Simulation summary

Q: What does HSE06@PBE give for BaCaZr$_{2}$O$_{6}$ in P4/mmm (on the lattice of BaSrZr2O6)?
A: The calculated lowest direct bandgap is 5.477 eV.

Task: estimate the SevenNet-0 (machine-learned potential) result for RuNbO$_{4}$ in P2$_{1}$/c.
Answer: shear modulus (VRH average) 65.72 GPa, Young's modulus (Voigt–Reuss–Hill average) 180.3 GPa, Poisson's ratio (Voigt–Reuss–Hill average) 0.372, polycrystalline P-wave velocity 6.911 km s⁻¹, speed of sound (shear waves, polycrystal) 3.124 km s⁻¹ and Debye characteristic temperature from elastic data 477.4 K

Q: What does MS2 give for GaAlPSb in P3m1 (+2.25% shear strain between [1-100] and [0001])?
A: The calculated band gap is 0.00 eV.

Task: estimate the DFT-PBE result for rock salt titanium mononitride in Fm$\bar{3}$m (at 10 GPa).
Answer: single-crystal elastic constant C44 172.0 GPa, Poisson's ratio (Voigt–Reuss–Hill average) 0.234, polycrystalline P-wave velocity 10.37 km s⁻¹, speed of sound (shear waves, polycrystal) 6.108 km s⁻¹ and Debye characteristic temperature from elastic data 959.2 K
As measured, TiN (B1, Fm-3m) at ambient pressure has a Debye temperature of 636 K (calorimetric, computed per mole of metal atoms only, low-temperature specific heat). As measured, TiN (Fm-3m) at ambient pressure has a Poisson's ratio of 0.25, a longitudinal speed of sound of 9.4 km/s (Brillouin scattering) and a transverse speed of sound of 5.72 km/s (Brillouin scattering). As measured, TiN (cubic, Fm-3m) at ambient pressure has a C44 of 163 GPa.

Task: estimate the DFT-PBEsol result for Co$_{3}$NiAl$_{4}$ in R3.
Answer: electronic density of states near the Fermi level (within about 0.2 eV) 0.776 states/eV per atom

Task: estimate the DFT-PBEsol result for Ta$_{2}$CrN$_{3}$ in P$\bar{6}$2m.
Answer: a-axis lattice constant 5.058 Å, c-axis length 2.875 Å, mass density 11.88 g/cm3, mean nearest-neighbour distance 1.980 Å, smallest first-neighbour distance of chromium 1.899 Å and maximum first-shell bond length around chromium 1.899 Å

Q: What does DFT-PBEsol give for GeSc2Te4 in I-4m2?
A: The atomic volume is 28.0 Å³ per atom.

Q: What does GW (G0W0@PBE) give for hafnium titanate in P4/nbm (started as Pban)?
A: The calculated lowest direct bandgap is 4.839 eV.

Task: estimate the HSE06@PBE result for MgCd3Te4 in Amm2.
Answer: calculated lowest direct bandgap 1.629 eV

Q: What does DFT-PBEsol give for Ge$_{5}$SSe$_{4}$ in R$\bar{3}$m?
A: The atomic volume is 21.0 Å³ per atom.

Task: estimate the DFT-PBEsol result for Sr2Ga3Al5 in P2.
Answer: electronic density of states near the Fermi level (within about 0.2 eV) 0.237 states/eV per atom

Task: estimate the AM05 result for an atomically thin sheet of ScSbSe$_{3}$.
Answer: calculated lowest direct bandgap 0.956 eV